Crystal; Space group; System; Theory; Bader charge of O (ground state) [e]; Change in the Bader charge of O (from the perfect crystal) [e]
quartz (silica); P3_221; substitutional Sn impurity at the Si site adjacent to an interstitial Cu atom, charge +1, atom: O with 1 Si at 1.65 Å, 1 Cu at 1.89 Å and 1 Sn at 1.99 Å, 1.9 Å from the defect; DFT-r2SCAN; -1.43; 0.20